At the PBEsol on r2SCAN geometries level, the model's 39 Ti atoms bonded to six N in the electrode in a stack of a-Ta2O5 between two TiN(001) contacts (remark: atoms' shifts narrowly missed their lab check; one small model of the interface) shows a mean Ti 2p binding energy minus its electrode-interior mean in the initial-state picture of -0.06 eV, a min. initial-state Ti 2p BE shift vs. the mean BE inside the electrode of -0.21 eV and a max. initial-state Ti 2p BE shift vs. the mean BE inside the electrode of 0.08 eV.

According to PBEsol on r2SCAN geometries, the model's 39 Ti atoms bonded to six N in the electrode in a stack of TiN(001)/a-HfO2/TiN(001) MIM structure with 5.2 added oxygen atoms per nm² (remark: atoms' shifts narrowly missed their lab check; one small model of the interface; the stack has a lower, rebuilt form) has a mean Ti 2p binding energy minus its electrode-interior mean in the initial-state picture of 0.09 eV, a min. initial-state Ti 2p BE shift vs. the mean BE inside the electrode of -0.05 eV and a max. initial-state Ti 2p BE shift vs. the mean BE inside the electrode of 0.24 eV.

At the PBEsol on r2SCAN geometries level, the model's 2 Ti atoms bonded to three N, two O and one Zr in the electrode in a stack of orthorhombic Hf0.5Zr0.5O2 sandwiched between two TiN(111) electrodes (remark: atoms' shifts narrowly missed their lab check; one small model of the interface; the stack's own moments are left out) shows a mean Ti 2p binding energy minus its electrode-interior mean in the initial-state picture of -0.44 eV, a min. initial-state Ti 2p BE shift vs. the mean BE inside the electrode of -0.46 eV and a max. initial-state Ti 2p BE shift vs. the mean BE inside the electrode of -0.43 eV.

According to PBEsol on r2SCAN geometries, the model's 20 Ti atoms bonded to five N and one O in the electrode in a stack of a-HfO2 and a-SiO2 between two TiN(001) electrodes (+1.7 O/nm²) (remark: atoms' shifts narrowly missed their lab check; one small model of the interface) has a mean Ti 2p binding energy minus its electrode-interior mean in the initial-state picture of 0.37 eV, a min. initial-state Ti 2p BE shift vs. the mean BE inside the electrode of 0.03 eV and a max. initial-state Ti 2p BE shift vs. the mean BE inside the electrode of 0.83 eV.

At the PBEsol on r2SCAN geometries level, the model's 40 Ti atoms bonded to four Al and two C in the electrode in a stack of monoclinic-phase HfO2(001) capacitor with Ti3AlC(001) electrodes (remark: atoms' shifts narrowly missed their lab check; one small model of the interface; the stack's own moments are left out) shows a mean Ti 2p binding energy minus its electrode-interior mean in the initial-state picture of -0.13 eV, a min. initial-state Ti 2p BE shift vs. the mean BE inside the electrode of -0.30 eV and a max. initial-state Ti 2p BE shift vs. the mean BE inside the electrode of 0.12 eV.